Computed values

Crystal, Symmetry, Case, Method, Remark, Lowest optical-branch frequency at the BZ center (negative for an imaginary mode) [cm-1]
FePt6Ag, P4/mmm, -, SevenNet-l3i5 (machine-learned potential), -, 71.99
NbWMo4, Cmmm, -, HISS, -, 168.8
Fe3InCd2, P4/mmm, -, DFT-PBEsol, -, 70.95
LiYbTe2, R-3m, -, DFT-HSE06, -, 93.25
GeTiO3, I4/m, -, SevenNet-0 (machine-learned potential), doubtful: it relaxed to a cell whose proportions differ from the given one's by over 8%, -37.21
gray As, R-3m, -2% uniaxial strain along [1-100], DFT (LDA), -, 159.8
carbonyl sulphide, R3m, -, HSE06+D3, -, 85.65
V4AlSn, I422, -, MACE-MPA-0 (machine-learned potential), -, -139.3
Co5Ni3Ag2, Amm2, -, SevenNet-l3i5 (machine-learned potential), -, 20.07
CdZnSSe, R3m, lattice fixed to that of MgZnSSe, DFT (LDA), -, 43.37
C5H5NO3S, P21/c, at 2 GPa, PET-OMat-S+D3(BJ) (machine-learned potential), -, 39.40
TaMo2Si3C6, P3m1, -, MACE-MPA-0 (machine-learned potential), -, -98.22
CoPtCu2Al4, P4mm, -, DFT-r2SCAN, doubtful: it relaxed to a cell whose proportions differ from the given one's by over 8%, 81.23
Fe3Pd8, C2/m, -, SevenNet-l3i5 (machine-learned potential), -, 56.36
Ni5Cu3In4, P3m1, -, PET-OMat-S (machine-learned potential), -, 27.09
NbMoCr2C2, Pm, -, DFT-PBEsol, -, 145.0